Simulation summary

With r2SCAN, we obtain for Ba4Sr4Y4Al3SiO17N2F in Cm (gap: HSE06, wavelength: 589, thickness: 500) a theoretical Kane parameter Ep for the transition across the lowest direct bandgap of 0.00 eV.

With r2SCAN+rVV10, we obtain for the (-111) surface plane of triclinic PtGe5As2 in P-1 a work function φ of 4.99 eV.

Calculations on NiSn3 in Cmce with r2SCAN yield a modulus of elasticity in shear of 37 GPa and a Young modulus of 94 GPa.

With r2SCAN, we obtain for orthorhombic La2SbN in Cmcm a ΔEf of -1.50 eV atom⁻¹.

With r2SCAN, we obtain for trigonal PbHgHf2N in P3m1 a V/N of 19.3 Å³/atom.

With r2SCAN+rVV10, we obtain for NaTa3N4 in P-3m1 an incompressibility of 215 GPa.

With r2SCAN, we obtain for Ba10RuO11 in Immm a largest local moment of 1.01 Bohr magnetons, a saturation magnetic polarisation Js of 0.00 T and a magnetic energy difference ΔE = E_other − EFM (lowest-energy other order) of -76 meV per magnetic atom.

Calculations on hexagonal Zr5Si3O in P63/mcm with r2SCAN yield a magnetic moment of 0.00 μB/atom.

With RPBE, we obtain for the (100) surface plane of cubic Nb4GaSe8 in F-43m (remark: on (100), nearest to Nb) an Ea(CO2(g) dissociative adsorption, RPBE) of 1.43 eV, a transition-state energy ETS for dissociative adsorption of CO2 with the RPBE functional of 1.43 eV and a RPBE energy of CO2 fragments coadsorbed on neighboring sites of -0.21 eV.

With PET-MAD, we obtain for the (111) surface of Sc7VO12 in C2/c an adsorption energy of intact H2 from a machine-learned potential, with geometries optimized by the same potential of -0.16 eV.

Calculations on Hf6Pb3C4 in P63/mmc with PBEsol yield a V/N of 17.1 Å³/atom.

With r2SCAN, we obtain for the (001) surface plane of orthorhombic Au4Pd4NiTa in Amm2 (no spin) an E_surf of 0.86 J m-2.

Calculations on monoclinic Sr3Li4Si2N6 in C2/m with r2SCAN yield a theoretical minimum vertical gap between the valence and conduction bands of 2.56 eV.

With r2SCAN, we obtain for tetragonal TlNa in P4/mmm an incompressibility of 21 GPa.

Calculations on tetragonal ZnAuNi in P4mm with r2SCAN+rVV10 yield a theoretical Eg of 0.00 eV.

Calculations on trigonal Pt3Hf10B17 in P-3m1 with r2SCAN yield a γ (most stable face and termination) of 0.99 J m-2, a work function Φ for the most stable facet and termination of 4.08 eV and an exposed Pt fraction on the most stable surface (top view) of 95 %.